Simulation summary

[r²SCAN] Mg2 O3 Zn1 (Immm, no. 71), P = 8 GPa: longest distance from Zn to its first shell of neighbours = 2.114 Å, change in volume = -4.027 %
[HSE] S5 Te1 Zn6 (Cm, no. 8), uniaxial strain ∥ [010]: +1%: longest distance from Zn to its first shell of neighbours = 2.597 Å, mean transverse strain = -0.285 %
[r²SCAN] Zn2AlBiO6 (R3) (remark: doubtful: the result may have an error that comes from the set-up or the analysis): longest distance from Zn to its first shell of neighbours = 2.255 Å
[r²SCAN] Cu2 S2 Sn1 Te2 Zn1 (Fmm2, no. 42), P = 8 GPa: longest distance from Zn to its first shell of neighbours = 2.549 Å, change in volume = -9.737 %
[HSE] ordered Cd0.4Zn0.6O (Cm, no. 8), uniaxial strain ∥ [100]: -2.4%: longest distance from Zn to its first shell of neighbours = 2.002 Å, mean transverse strain = 0.820 %
[r²SCAN] Cd1 Mg2 Se4 Zn1 (Cm, no. 8), +1.6% equibiaxial strain in (001): longest distance from Zn to its first shell of neighbours = 2.536 Å, strain normal to the (001) plane = -1.789 %
[r²SCAN] Ba1 O6 Sr2 Zn3 (C2, no. 5), P = 1.5 GPa: longest distance from Zn to its first shell of neighbours = 2.018 Å, change in volume = -1.493 %